Compound; Symmetry; System; Functional; Result
MnMoAs₂; P2₁/m; (101) surface; DFT-r2SCAN; workfunction 4.8 eV
MgFeO₄B; Pnma; -; r2SCAN+U; B_0 156 GPa
ZnHg₃S₄; P-43m; gap: HSE06, wavelength: 589, thickness: 500; r2SCAN+rVV10 with independent particles and HSE06's gap, where absorption reaches 1 per μm; photon energy at α = 1 × 10⁴ cm⁻¹ 1.06 eV
BeSr₂N₂; C2/m; -; DFT-r2SCAN; ΔH_f -0.9 eV atom⁻¹
Zr₅Ge₂As₂; Cmce; -; DFT-PBEsol; calculated band-gap energy 0.0 eV
LaMnSi; P4/nmm; -; revTPSS; calculated band-gap energy 0.0 eV
LaAsS₃; Pna2₁; -; DFT-r2SCAN; "G-modulus 20 GPa; modulus of elasticity 53 GPa"
VAgRb₂S₄; Fddd; -; an optimally tuned hybrid with spin-orbit coupling; calculated band-gap energy 3.2 eV
SrBa₃N₂F₂; Cm; -; the RPA on the bulk modulus (on r2SCAN's orbitals); random phase approximation (RPA) bulk modulus B 57.2 GPa
Al₂Cu₄Y; Cmmm; -; DFT-r2SCAN; "theoretical density 5.99 g/cm^3; energy relative to competing phases 135 meV per atom; atomization energy per atom 4.09 eV atom⁻¹; density of states at the Fermi level 0.49 per eV per atom"
lithium niobite (NbLiO₂); -; -; DFT-r2SCAN; "theoretical density 5.75 g/cm^3; energy relative to competing phases -116 meV per atom; atomization energy per atom 6.03 eV atom⁻¹"
Ru₂GdBa₃O₉; P6₃/mmc; -; DFT-r2SCAN; B_0 126 GPa